DFT results

ZnRh₃Sr₂(011̄2) surface (space group R3̄m)
functional: r²SCAN
specific surface energy: 1.1 J m⁻²

Cd4TeS3 (space group R3m), (11-20) surface
functional: r²SCAN
specific surface energy: 0.3 J m⁻²

Li5Mg2Ag5 (space group C2/m), (20-1) surface
functional: r²SCAN
specific surface energy: 0.7 J m⁻²

Al₂Ti₅CN₂(101̄1) surface (space group R3m)
functional: r²SCAN
specific surface energy: 2.1 J m⁻²

RhMgP(101̄1) surface (space group P6̄2m)
functional: r²SCAN
specific surface energy: 1.3 J m⁻²

ordered Ta₀.₅Nb₀.₅O₂(001) surface (space group C2/m)
functional: r²SCAN
specific surface energy: 0.9 J m⁻²

POBr₃(011) surface (space group Pnma)
functional: r2SCAN+rVV10
specific surface energy: 0.1 J m⁻²

Ni₄Tb₃Si₄(101) surface (space group Immm), no spin
functional: r²SCAN
specific surface energy: 1.7 J m⁻²

FeCo₂Si(211) surface (space group Fm3̄m)
functional: r²SCAN
specific surface energy: 2.7 J m⁻²

TiZnAl2 (space group P4/mmm), (212) surface
functional: r2SCAN+rVV10
specific surface energy: 2.0 J m⁻²

RbClO4 (space group Pnma), (101) surface
functional: r2SCAN+rVV10
specific surface energy: 0.3 J m⁻²

GaAuLi₂(111) surface (space group F4̄3m)
functional: r²SCAN
specific surface energy: 0.7 J m⁻²

Mo2TeSe3 (space group Pbcm), (010) surface
functional: r2SCAN+rVV10
specific surface energy: 0.2 J m⁻²

Ag2Al2TeS3 (space group C2), (20-1) surface
functional: r²SCAN
specific surface energy: 0.4 J m⁻²

Cs2Li3GaO4 (space group Ibam), (001) surface
functional: r²SCAN
specific surface energy: 0.3 J m⁻²

BaCaSn (space group Pnma), (101) surface
functional: r²SCAN
specific surface energy: 0.6 J m⁻²

Ga₃Ba₃Si(001) surface (space group Imm2)
functional: r²SCAN
specific surface energy: 0.3 J m⁻²

Nb₂Ta₄C₅(101̄) surface (space group C2/m)
functional: r²SCAN
specific surface energy: 2.0 J m⁻²

ordered AgIn₀.₅Ga₀.₅Te₂(101) surface (space group I4̄)
functional: r²SCAN
specific surface energy: 0.3 J m⁻²

UBa₂O₅(102̄) surface (space group C2/c)
functional: r²SCAN
specific surface energy: 0.8 J m⁻²

HfTaTc2 (space group Fm-3m), (111) surface
functional: r²SCAN
specific surface energy: 3.2 J m⁻²

ZnCu₂SiTe₂Se₂(100) surface (space group C2)
functional: r²SCAN
remark: may be polar
specific surface energy: 0.7 J m⁻²

NbCo₃Li₂O₈(101̄0) surface (space group P6₃mc), no spin
functional: r2SCAN+U
remark: may be polar
specific surface energy: 1.9 J m⁻²

Zr₂Se₂S(001) surface (space group C2/m)
functional: r²SCAN
specific surface energy: 0.5 J m⁻²